According to HISS, an N vacancy near the interface of SiO<sub>2</sub> on the polar faces of Al<sub>0.25</sub>Ga<sub>0.75</sub>N (5.8-Å depth in Al<sub>0.25</sub>Ga<sub>0.75</sub>N relative to interface 2, (000-1) (N-polar) Al<sub>0.25</sub>Ga<sub>0.75</sub>N face adjoining SiO<sub>2</sub>, bonded to 2 Al plus 2 Ga atoms) (remark: one site in one model; includes a wider rearrangement of the stack; not converged with the cell's size; an unsure charge correction; the same calculation in HSE06 missed its lab check) has an effective correlation energy U for defect charge q = +2 of -0.15 eV.
At the DD-RSH-CAM level, the Cl<sub>i</sub> defect in YAG (Y<sub>3</sub>Al<sub>5</sub>O<sub>12</sub>) (remark: a lower state may be missing; a further charge may be stable; the carriers may be the host's own; a charge may not be stable; this method missed its lab check) shows a highest stable defect charge state of 5 e.
At the r2SCAN meta-GGA level, C on a Si site at the Si-terminated CoSi<sub>2</sub>(111)/N-terminated wurtzite AlN(000-1) coincidence interface (substitutional at the Si site under greatest compression, 1.10 nm² per solute, 9:13 supercell matching, rotation 13.9°, in-plane strain in AlN of 0.7% and 0.7%) (remark: not checked against measurements; an idealized interface, with no sites tried inside the AlN; may depend strongly on the coverage) shows an energy of the segregated solute minus that of the solute on a substitutional site in bulk CoSi<sub>2</sub> of -0.35 eV.
According to DD-PBE0 on HSE06 geometries, the Pt<sub>Si</sub>–Zn<sub>Si</sub> pair in Si-I (charge -1, spin 1/2, about Cs symmetry, nucleus: Si with 4 Si at 2.36 Å, 5.99 Å from the atom with the most spin, mean of 2 alike) (remark: sensitive to the k-mesh) has a N↑ − N↓ in the atom's Voronoi cell of 0.018 electrons.
At the DD-PBE0 on HSE06 geometries level, the La<sub>Al</sub>–Zr<sub>Al</sub> pair in alpha-Al<sub>2</sub>O<sub>3</sub> [R-3c] (charge -1, spin 1, about C1 symmetry, nucleus: Zr with 6 O at 2.08 to 2.24 Å, part of the defect and with the most spin) (remark: hardly checked against measurements for such a metal; the orbital term is left out, and may be large; the isotropic part lacks core polarization) shows a ⁹¹Zr anisotropic hyperfine coupling constant b (A∥ = a + 2b) of -12.2 MHz.
At the r2SCAN meta-GGA level, an H on metal at interstitial H (charge -1) in amorphous ternary oxide containing gallium and zinc in a mole ratio of 2 to 1 (remark: such values missed their lab check, which had only other elements; a learned potential made the glass; some sites include a lasting rearrangement of the glass; most sites probably have a lower form) shows a mean ²H abs(C_Q), 13 sites bonded to 1 Ga and 1 Zn of 0.067 MHz and a size of the quadrupole coupling C_Q of ²H, mean over the 3 sites where it's bonded to 2 Zn of 0.065 MHz.
According to r2SCAN+rVV10, the band of the Si-O stretch of OH bonded to Si (mixed with the bend of OH bonded to Si; motion of the slab's own bonds; 6 modes per cell) at the reacting site before the step Mo(CO)6 → Mo(CO)5* + CO on α-cristobalite SiO2(101) with 4.9 single silanols per nm² (1.6 nm² cell) (remark: such values missed their lab check in r2SCAN+rVV10) has an ω<sub>harm</sub> (intensity-weighted mean) of 916 1/cm and a harmonic wavenumber after deuteration (H → D) of 884 1/cm.
According to LC-ωPBE-D3(BJ)/SMD//B3LYP-D4, Si–C bond cleavage in the low-k organosilicate cluster model Si(OH)<sub>2</sub>F–CH<sub>3</sub> by two HF molecules in aqueous solution (explicit solvation by 3 extra waters, 1 molar etchant in preassociated form, associative channel) (remark: this method missed its lab check; B3LYP-D4 and ωB97M-V disagree, so the saddle may be misplaced) has a Gibbs free energy barrier at 25 °C (largest rise from the reactants or any preceding minimum) of 144.7 kJ/mol and a log10 of the pseudo-first-order Eyring rate constant per bond in s⁻¹ at 25 °C and 1 mol/L preassociated etchant of -12.6.
According to r2SCAN + Landauer transport, the O-decorated interface (7 O/nm²) between two C40 VSi<sub>2</sub>(0001) crystals (bottom layer named first, in-plane close-packed directions parallel) (remark: this method missed its lab check on sharp joins of pure metals; an idealized interface; its magnetic state is unsure; a lower structure may exist) has an area-specific resistance of 3.64 fΩ m², an average probability of electron reflection of 59.1 % and a G/A (Landauer) of 0.1624 ×10¹⁵ S/m².
According to r2SCAN meta-GGA, a Ga atom (bonded to 4 O at 1.82 to 1.88 Å) (the lower in coupling of 2 such) in amorphous ternary oxide containing indium and gallium in a mole ratio of 1 to 2 (melt-quench model no. 8, without defects) (remark: such values missed their lab check; a learned potential made the glass) has a ⁷¹Ga quadrupolar coupling constant C_Q of 12.5 MHz and an electric-field-gradient (EFG) asymmetry η of 0.40.
According to rev-vdW-DF2, the band of the rock of CH3 bonded to N (mixed with the antisymmetric N-C stretch of CH3 bonded to N; the 3rd highest in wavenumber of 3 such; one mode per cell) at the reacting site after the step SiMe3(NMe2) → SiMe3* + NMe2* on bare beta-Si<sub>3</sub>N<sub>4</sub> (0001) (slab model with a cell area of 1.5 nm²) (remark: such values missed their lab check in r2SCAN+rVV10; the product may have lower forms) has a vibrational frequency in the harmonic approximation of 1051 1/cm.
At the HSE06-D3(BJ)//r2SCAN+rVV10 with a ωB97M-V cluster correction level, the reaction PHC(CH3)3* → PH2* + CH2C(CH3)2(g) (β-hydride elimination; the group's β H atom goes to the P atom that bore the alkyl) at the two atoms of one dimer (Ge-PHC(CH3)3 and Ge-H) on otherwise H-covered Ge(001)-2×1 (2.56 nm² cell) (remark: not checked against measurements) shows a reaction energy including product desorption of 1.25 eV, an energy of reaction to the adsorbed products (desorption not included) of 1.00 eV and an energy required to desorb the gaseous product of 0.25 eV.
At the r2SCAN ΔSCF on r2SCAN+rVV10 geometries level, an F atom (bonded to H, and to W of the surface) of intact adsorbed HF on W(110) (clean surface) (at a coverage of 0.88/nm²) (remark: not checked against measurements; at best metastable, as a reacted form is lower) shows a F 1s BE shift (after adding the work function of the surface without adsorbates, reference: F attached to H in HF vapor) of -3.19 eV, a F 1s BE shift, initial-state part (adsorbate-free surface WF added, reference: F bonded to H in gas-phase HF) of 1.57 eV and a F 1s BE shift due to final-state effects, referenced to F bound to H in HF vapor (WF of the adsorbate-free surface added to the BE) of -4.76 eV.
According to HSE06 hybrid DFT, substitutional Lu on the W site in freestanding 2H-WS<sub>2</sub> monolayer (remark: such values missed their lab check) has a (-1/-2) defect level above the top of the valence band of 2.09 eV, a (-1/-2) defect level below the bottom of the conduction band of 0.27 eV and a (-1/-2) transition level referenced to vacuum of -4.02 eV.
According to DFT (PBEsol), adsorbed atomic F on the (111) surface of Rh [Fm-3m] (unreconstructed, with the B step (close-packed, with a triangular microfacet), on the vicinal (332) surface with terraces 12.3 Å wide, one F per 8.0 Å of step, with F in the terrace's middle, bonded to 2 Rh of the terrace) has a Δz above the unrelaxed top layer of the terrace of 1.69 Å and a minimum F-Rh distance of 2.15 Å.
According to optB86b-vdW, an antiparallel bilayer of MgBr2 on HfSe2 in AbC AcB stacking (sites lettered from the bottom, anions in capitals, strained to a common lattice) (remark: not checked against measurements) has a VBM relative to the vacuum level above of -5.586 eV and an E<sub>CBM</sub> − E<sub>vac</sub> (top side) of -4.979 eV.
According to ωB97M-V/SMD//B3LYP-D4, the aqueous cleavage of the Si-O bond of Si(OH)3-OB(OH)2 (a cluster model of borosilicate glass) by HO2⁻ (keeping its O-O bond) (explicit solvation by 3 further H2O, 1 mol dm⁻³ etchant, by an associative mechanism) (remark: this method missed its lab check) has a Gibbs free energy barrier at 25 °C (largest rise from the reactants or any preceding minimum) of 51.3 kJ/mol, a log10 of the Eyring rate constant per bond (s⁻¹) at 25 °C and 1 M etchant of 3.8 and a log10 of the dilute-limit bimolecular TST rate constant per bond in M⁻¹ s⁻¹ at 25 °C of 7.3.
At the r2SCAN meta-GGA level, the B<sub>Si</sub>–V<sub>Si</sub> pair in zincblende Si<sub>0.5</sub>Ge<sub>0.5</sub> (atomically ordered alloy, net magnetization 1 μB/cell (q = -2), 0 μB/cell (q = -3)) (remark: the spin is unsure; the same atoms are lower as another defect; the pair isn't bound at some charges; one charge would lose its carrier to a band; such barriers missed their lab check, and real ones can be far lower) shows a classical barrier to electron trapping by the defect in charge state -2, from configuration-coordinate curves of 0.07 eV and a non-radiative electron-capture barrier by Marcus theory, starting from charge state -2 of 0.07 eV.
According to HSE06 on r2SCAN geometries, an O atom (bonded to 2 In and 2 Zn at 2.01 to 2.13 Å) in amorphous ternary oxide containing indium and zinc in a mole ratio of 2 to 1 (melt-quench model no. 6, without defects) (remark: such values missed their lab check; a learned potential made the glass) has a C_Q (e²qQ/h) of ¹⁷O of -2.49 MHz.
At the PBEsol on rescaled r2SCAN geometries level, the Mn_Cu + N_i defect complex in CuAl<sub>2</sub> [I4/mcm] (θ-type cell of 96 sites, r = 5.69 Å, zero common host neighbours, 4 Al around N) (remark: not checked against measurements; the functionals find different magnetic states) shows a binding energy (positive for attraction) of -0.014 eV.
At the r2SCAN with half a core hole level, an O atom (of a hydroxyl; neighbours Zn at 2.04 Å (which has 5 O), In at 2.23 Å (5 O), In at 2.36 Å (6 O); H at 0.992 Å; 0.99 Å from the defect) at interstitial H (charge +1; as a hydroxyl; nearest metals Zn at 2.4 Å, In at 2.6 Å, Zn at 2.7 Å, In at 2.7 Å and In at 2.8 Å) in amorphous ternary oxide containing indium and zinc in a mole ratio of 5 to 1 (1 eV broadening applied, energy calibrant: measured ZnO peak) (remark: such values missed their lab check; a learned potential made the glass) shows an onset energy of the oxygen K-edge NEXAFS spectrum at the 0.25 Mb level of 533.22 eV, an O K-edge XAS centroid (528–548 eV) of 540.01 eV, a location of the 1st of 2 maxima in the O K-edge absorption cross-section of 539.4 eV and an O K-edge absorption peak energy (2nd of 2 peaks) of 545.1 eV.
At the PBEsol ΔSCF on r2SCAN+rVV10 geometries level, a Cl atom (in Cl4W; bonded to W, and to Ir of the surface; one of 3 alike) of the adsorbed product of the step WCl5 → WCl4* + Cl* on bare Ir(111) (coverage 0.98 per nm²) (remark: not checked against measurements; the product may have lower forms) shows a Cl 2p3/2 BE shift (after adding the work function of the surface without adsorbates, reference: Cl attached to H in HCl vapor) of -3.00 eV.
According to DD-r2SCAN, the Al<sub>C</sub> defect in 4H-SiC (C(k) site, total magnetization 1 μ_B (q = +4) and 2 μ_B (q = +3)) (remark: it has rearranged away from the named sites; the spin is unsure; one vibration describes it poorly; such barriers missed their lab check, and real ones can be far lower) has a non-radiative electron-capture barrier by Marcus theory, starting from charge state +4 of 1.15 eV, a hole capture barrier E<sub>b</sub> (classical, CCD, initial charge state q = +3) of 0.17 eV and a Marcus activation energy for hole capture by the defect in charge state +3 of 0.06 eV.
According to PBEsol + non-self-consistent spin-orbit coupling on rescaled r2SCAN geometries, a free-standing (10-10) nanofilm (thickness 1.17 nm) of Pd<sub>2</sub>Al<sub>3</sub> [P-3m1] (conduction along [0001] at 300 K, 10 layers of atoms, each face ending in aluminum) (remark: not checked against measurements) has a G<sub>ball</sub>/W of 5.16 G₀/nm, a ballistic conductance per unit area of 0.343 ×10¹⁵ S/m², a per-area ballistic conductance ratio (G/A)/(G/A)_bulk of 0.764 and a (σ/τ)/(σ/τ)_bulk at equal constant τ of 0.616.